Computed values

Within DFT-HSE06, ScSi2TaO8 (I-4m2) is found to have a calculated maximum gap around the Fermi energy of 5.179 eV and a calculated HOMO-LUMO gap of 5.179 eV.
A two-dimensional crystal of SnHf2SO5 was studied in DFT-PBE (remark: doubtful: it includes the strain energy of another functional's geometry), where its E_mix (reference: Hf2SnS6 and Hf2SnO6 sheets of the same type) equals 42.45 meV atom⁻¹.
Within PBE+D3(BJ), a two-dimensional crystal of Sb2S3 (R-3m) (layer count 2) is found to have an electron effective mass of 0.15 mₑ.
Within DFT-PBE, PdSi (P4/nmm) is found to have an enthalpy of formation of -0.49 eV atom⁻¹. Experiment gives PdSi (Pnma) a formation enthalpy of -57.7 kJ/mol (298 K).
Within PBEsol+D3(BJ), the (100) face of ordered GaP0.4As0.6 (Imm2) (5.9 Å slab) (remark: doubtful: it includes the strain energy of another functional's geometry) is found to have a specific surface energy of 1.08 J m⁻².
Within DFT-PBE, Ga_Sn in zinc-blende Sn0.5Ge0.5 (1 in every 16 substituted) (remark: doubtful) is found to have a density of states N(E) averaged over approximately E_F ± 0.4 eV of 0.124 states/eV per atom.
Within DFT (LDA), a sheet of TiSSe (P63mc) (2 layers) is found to have a calculated minimum direct band gap of 0.602 eV.
The (010) face of AlCuAg2 (Cm) (7.4 Å slab) was studied in DFT-PBEsol, where its specific surface energy equals 1.42 J m⁻².
Within DFT-PBEsol, ordered Sn0.2Si0.3Ge0.5 (C2) is found to have an average distance d_avg from Sn to the 4 nearest atoms of 2.627 angstrom.
A sheet of W3MoS7Te (Cm) (1 layer) was studied in PBE0@PBE (remark: doubtful), where its VBM depth below vacuum equals 5.91 eV.
SiTe2 (I-42d) was studied in DFT-PBEsol (remark: doubtful: it relaxed to a cell whose proportions differ from the given one's by over 8%), where its frequency of the highest optical mode at Γ in the computed cell equals 368.6 1/cm.
Within DFT-PBE, Ge2SbAuTe5 (P3m1) (remark: without LO-TO splitting) is found to have a top zone-centre optical mode of 157 1/cm.
Mo_Ta in WC-type TaC (1 in every 18 substituted) was studied in DFT (LDA), where its unit-cell edge length a equals 2.996 angstrom, its unit cell dimension c equals 2.840 angstrom, its ⟨d_NN⟩ (dopant site, 6-fold coordination) equals 2.215 angstrom and its lattice volume change on a per-atom basis equals -0.530 %.
Within r2SCAN+rVV10, CrOCl (Pmmn) is found to have an average volume per atom of 15.7 Å³/atom.
Within DFT-PBE, Zr_Ta in WTaSi4 (C2/m) (1 in every 6 substituted) is found to have a unit-cell edge length a of 8.697 angstrom, a b-axis lattice constant of 3.262 angstrom, a unit cell dimension c of 6.546 angstrom, a ⟨d_NN⟩ (dopant site, 10-fold coordination) of 2.721 angstrom and a lattice volume change on a per-atom basis of 1.044 %.
A neutral O interstitial in Fe4Co (I4/m) (25-atom cell) was studied in DFT-HSE06, where its total spin moment per cell equals 66.29 Bohr magnetons and its largest atomic spin magnetic moment equals 3.080 Bohr magnetons.